Within r²SCAN, C1 Ge1 Si10 (space group No. 156) (-0.75% (11-20) biaxial strain) is found to have a lowest ω_opt(Γ) (< 0 if imaginary) of 69.56 cm⁻¹.

Cd1 F6 Mg1 Rb2 (space group No. 225) (+1.5% (001) biaxial strain) was studied in PBEsol, where its lowest ω_opt(Γ) (< 0 if imaginary) equals 64.48 cm⁻¹, its mean electronic dielectric constant ε∞ equals 2.337, its long-wavelength refractive index n∞ averaged over polarisation directions equals 1.529 and its optical anisotropy Δn (ne − no) equals -0.002.

Within SevenNet-0 (machine-learned potential), Ga4AsP3 (space group I-42m) is found to have a lowest ω_opt(Γ) (< 0 if imaginary) of 96.55 cm⁻¹.

Mo2 Nb1 Si2 (space group No. 127) was studied in SevenNet-l3i5 (machine-learned potential), where its lowest ω_opt(Γ) (< 0 if imaginary) equals 52.13 cm⁻¹.

Au1 Bi1 Cs1 Li1 (space group No. 40) was studied in PBEsol, where its lowest ω_opt(Γ) (< 0 if imaginary) equals 16.48 cm⁻¹.

Within LDA, Cs1 O2 Tl1 (space group No. 166) (-0.75% (0001) biaxial strain) is found to have a lowest ω_opt(Γ) (< 0 if imaginary) of 53.79 cm⁻¹, a mean electronic dielectric constant ε∞ of 5.558 and a long-wavelength refractive index n∞ averaged over polarisation directions of 2.358.

I1 K1 O6 Sr2 (space group No. 148) (+0.75% (11-20) biaxial strain) was studied in r²SCAN, where its lowest ω_opt(Γ) (< 0 if imaginary) equals 82.24 cm⁻¹, its mean electronic dielectric constant ε∞ equals 3.067 and its long-wavelength refractive index n∞ averaged over polarisation directions equals 1.751.

C4 Si2 Ta1 W1 (space group No. 156) was studied in MACE-MPA-0 (machine-learned potential), where its lowest ω_opt(Γ) (< 0 if imaginary) equals 19.83 cm⁻¹.